{"formula": "P42/nmc ZrO2 containing 6.25 cation% Y, compensating O vacancies on 1.56% and further uncompensated O vacancies on 3.12% of the O sites", "case": "zero pressure, one Zr30Y2O61 SQS", "xc": "PBEsol", "remark": "not checked against measurements", "mean optical dielectric constant": 6.05}
{"formula": "charge-compensated Be-doped tetragonal Hf0.5Zr0.5O2 (P42/nmc) with Be on 3.12% of cation sites and vacancies on 1.56% of O sites", "case": "on a (111) polar-phase template at -2% epitaxial strain, in its own energetically favored orientation, one Zr16Hf15BeO63 quasirandom configuration", "xc": "LDA", "remark": "not checked against measurements; the tetragonal cell is distorted, and is tetragonal only on average", "mean optical dielectric constant": 5.25}
{"formula": "Tb-substituted polar orthorhombic HfO2 with Tb on 12.5% of cation sites and 3.12% of the O sites vacant to compensate it", "case": "zero pressure, one Hf28Tb4O62 SQS", "xc": "PBEsol", "remark": "not checked against measurements", "mean optical dielectric constant": 5.00}
{"formula": "tetragonal (P42/nmc) ZrO2 with Ga on 6.25% of the cation sites and compensating vacancies on 1.56% of the O sites", "case": "stress-free, one quasi-random Zr30Ga2O63 cell", "xc": "r2SCAN", "remark": "not checked against measurements", "mean optical dielectric constant": 5.00}
{"formula": "Mg-substituted polar orthorhombic ZrO2 with Mg on 3.12% of cation sites and 1.56% of the O sites vacant to compensate it", "case": "zero pressure, one Zr31MgO63 SQS", "xc": "HSE06", "remark": "not checked against measurements", "mean optical dielectric constant": 4.61}
{"formula": "(La, Ta)-codoped t-Hf0.5Zr0.5O2 (P42/nmc) with dopants on 6.25% and 6.25% of cation sites, respectively", "case": "zero pressure, one Hf14Zr14La2Ta2O64 SQS", "xc": "r2SCAN", "remark": "not checked against measurements", "mean optical dielectric constant": 4.91}
{"formula": "(Lu, Nb)-codoped t-Hf0.5Zr0.5O2 (P42/nmc) with dopants on 12.5% and 12.5% of cation sites, respectively", "case": "zero pressure, one Hf12Zr12Lu4Nb4O64 SQS", "xc": "r²SCAN+rVV10", "remark": "not checked against measurements", "mean optical dielectric constant": 4.97}
{"formula": "charge-compensated Ca-doped tetragonal ZrO2 (P42/nmc) with Ca on 3.12% of cation sites and vacancies on 1.56% of O sites", "case": "on a (111) polar-phase template at 0% epitaxial strain, in its own energetically favored orientation, one Zr31CaO63 quasirandom configuration", "xc": "r2SCAN", "remark": "not checked against measurements", "mean optical dielectric constant": 5.01}
{"formula": "Sb-substituted polar orthorhombic Hf0.5Zr0.5O2 with Sb on 6.25% of cation sites and 1.56% of the O sites vacant to compensate it", "case": "zero pressure, one Hf15Zr15Sb2O63 SQS", "xc": "r2SCAN", "remark": "not checked against measurements", "mean optical dielectric constant": 4.99}
{"formula": "tetragonal P42/nmc phase of HfO2 with 6.25% of its cations replaced by Y, one adjacent cation plane after another along the c axis of the polar phase, and 1.56% of its O atoms removed for charge neutrality", "case": "fully relaxed Hf30Y2O63 supercell", "xc": "r2SCAN", "remark": "not checked against measurements; the tetragonal cell is distorted, and is tetragonal only on average; the cell is held, and may deform if free", "mean optical dielectric constant": 4.67}
{"formula": "P21/c ZrO2 with 37.5% of the cations replaced by Ti", "case": "zero pressure, one Zr20Ti12O64 SQS", "xc": "PBEsol", "remark": "not checked against measurements", "mean optical dielectric constant": 6.03}
{"formula": "polar Pca2₁ phase of Hf0.5Zr0.5O2 with 12.5 cat.% Y and 6.25 cat.% W", "case": "zero pressure, one Hf13Zr13Y4W2O64 SQS", "xc": "r2SCAN", "remark": "not checked against measurements", "mean optical dielectric constant": 4.87}
{"formula": "tetragonal (P42/nmc) Hf0.75Zr0.25O2 with Ga on 6.25% of the cation sites and compensating vacancies on 1.56% of the O sites", "case": "stress-free, one quasi-random Hf23Zr7Ga2O63 cell", "xc": "LDA", "remark": "not checked against measurements; the tetragonal cell is distorted, and is tetragonal only on average; the cell is held, and may deform if free", "mean optical dielectric constant": 5.16}
{"formula": "silicon-doped tetragonal-phase Hf0.5Zr0.5O2 (P42/nmc), doping level 6.25% of cation sites", "case": "on a (111) polar-phase template at -1% epitaxial strain, in its own energetically favored orientation, one Hf15Zr15Si2O64 quasirandom configuration", "xc": "PBEsol", "remark": "not checked against measurements; the tetragonal cell is distorted, and is tetragonal only on average", "mean optical dielectric constant": 5.20}
{"formula": "(Y,Sc):Hf0.5Zr0.5O2, tetragonal P42/nmc, 6.25% Y plus 6.25% Sc cation-site substitution with compensating vacancies on 3.12% of O sites", "case": "zero pressure, one Hf14Zr14Y2Sc2O62 SQS", "xc": "LDA", "remark": "not checked against measurements", "mean optical dielectric constant": 5.28}
{"formula": "polar orthorhombic (Pca21) ZrO2 with Y on 12.5% of the cation sites and compensating vacancies on 3.12% of the O sites", "case": "(111) film at +2% biaxial strain, one quasi-random Zr28Y4O62 cell", "xc": "r²SCAN+rVV10", "remark": "not checked against measurements; the polar phase is strongly distorted; a more distorted form of the stress-free polar phase is lower", "mean optical dielectric constant": 4.84}
{"formula": "charge-compensated Lu-doped tetragonal ZrO2 (P42/nmc) with Lu on 6.25% of cation sites and vacancies on 1.56% of O sites", "case": "on a (111) polar-phase template at +2% epitaxial strain, in its own energetically favored orientation, one Zr30Lu2O63 quasirandom configuration", "xc": "r2SCAN", "remark": "not checked against measurements; the tetragonal cell is distorted, and is tetragonal only on average", "mean optical dielectric constant": 4.93}
{"formula": "polar orthorhombic (Pca21) Hf0.5Zr0.5O2 with Gd on 6.25% of the cation sites and F on 3.12% of the anion sites", "case": "stress-free, one quasi-random Hf15Zr15Gd2O62F2 cell", "xc": "PBEsol", "remark": "not checked against measurements", "mean optical dielectric constant": 5.21}
{"formula": "gadolinium and fluorine co-doped monoclinic ZrO2 (P21/c) with cation-site and anion-site dopant fractions of 12.5% and 6.25% respectively", "case": "zero pressure, one Zr28Gd4O60F4 SQS", "xc": "HSE06", "remark": "not checked against measurements", "mean optical dielectric constant": 4.31}
{"formula": "polar orthorhombic (Pca21) ZrO2 with Mn on 6.25% of the cation sites and compensating vacancies on 3.12% of the O sites", "case": "stress-free, one quasi-random Zr30Mn2O62 cell", "xc": "HSE06", "remark": "not checked against measurements", "mean optical dielectric constant": 4.60}
{"formula": "tin-doped tetragonal-phase Hf0.5Zr0.5O2 (P42/nmc), doping level 6.25% of cation sites", "case": "zero pressure, one Hf15Zr15Sn2O64 SQS", "xc": "LDA", "remark": "not checked against measurements", "mean optical dielectric constant": 5.39}
{"formula": "cerium-substituted P21/c ZrO2 (6.25% of cation sites) with the dopants filling adjacent cation planes in turn, the planes stacked along the polar phase's b axis", "case": "fully relaxed Zr30Ce2O64 supercell", "xc": "r²SCAN+rVV10", "remark": "not checked against measurements", "mean optical dielectric constant": 5.02}
{"formula": "La/F co-substituted polar orthorhombic Hf0.5Zr0.5O2, La at 3.12% of the cation sublattice and F at 1.56% of the anion sublattice", "case": "zero pressure, one Zr16Hf15LaO63F SQS", "xc": "r2SCAN", "remark": "not checked against measurements", "mean optical dielectric constant": 4.84}
{"formula": "Sn-substituted Pca2₁ ZrO2, 12.5% of cation sites", "case": "zero pressure, one Zr28Sn4O64 SQS", "xc": "r²SCAN+rVV10", "remark": "not checked against measurements", "mean optical dielectric constant": 4.99}